First-principles data

r²SCAN+rVV10 gives MgIn4N5 (I-4) a spin polarisation of the current, negative for the minority spin of 0.00 %, a root-mean-square Fermi velocity of 3.05 10⁵ m/s, a lowest plasma frequency of any direction of 2.63 eV, a resistivity times mean free path of 22.3 10⁻¹⁶ Ω m², a resistivity times mean free path, along the best axis of 22.2 10⁻¹⁶ Ω m² and a resistivity times mean free path, along the worst axis of 22.4 10⁻¹⁶ Ω m².

HSE06 predicts that Ba2Sc2SnS6 (P-1) has a calculated band gap of 2.39 eV.

r²SCAN predicts that the (310) surface of TiSnO3 (I4/m) has a surface energy of 0.28 J/m².

r²SCAN gives Hf7ZrO16 (P-1) a volume of 11.6 Å³ per atom.

GGA-PBEsol gives TaNbRe (I4mm) a formation energy of -0.29 eV per atom.

r²SCAN gives the (211) surface of CoCu3Be4 (Im-3m) a surface energy of 2.41 J/m².

r²SCAN gives the (331) surface of DyGa2Sn14 (F-43m) a surface energy of 0.60 J/m².

r²SCAN gives Li2PtIn (P6_3/mmc) a bulk modulus of 62 GPa.